First-principles data

* wurtzite-structure Al0.75Sc0.25N with 6.25% cation-site occupancy by zirconium and 2.08% charge-compensating metal-site vacancies, (0001) film, -3% biaxial strain, one Al32Sc12Zr3N48 SQS: DFT-PBEsol (remark: not checked against measurements) a-axis length 3.185 Å, lattice constant c 5.090 Å
* zinc blende AlN with compensating vacancies on 2.08% of the cation sites and compensating vacancies on 2.08% of the N sites, stress-free, Al47N47 cell: r2SCAN+rVV10 a-axis length 4.376 Å
* perovskite SrTiO3 with 3 Sr replaced by Ba in a supercell of 4 formula units, lowest arrangement found, (111) film at -2% biaxial strain, space group Pm, pseudocubic axes a ≤ b ≤ c: DFT (LDA) (remark: not checked against measurements; for one orientation of the dopants) unit-cell dimension a 3.886 Å, lattice parameter b 3.888 Å, lattice parameter c 3.888 Å, formula unit volume V_fu 58.69 Å^3, average bond angle at the anions bridging octahedra 177.2 degrees, maximum deviation of the cell angles from 90° 1.2 degrees
* polar orthorhombic (Pca21) ZrO2 with Lu on 6.25% of the cation sites and compensating vacancies on 1.56% of the O sites, fully relaxed, single Zr30Lu2O63 SQS: DFT-PBEsol (remark: not checked against measurements) a-axis length 5.261 Å, lattice constant b 5.061 Å, lattice constant c 5.094 Å